First-principles data

formula & space group & functional & BiSbSTe$_2$–AsSbSTe$_2$ mixing energy (C2/m endmembers as reference) [meV/atom] \\
\hline
BiAsSb$_2$S$_2$Te$_4$ & Cm & PBE+D3(BJ) & -3.610 \\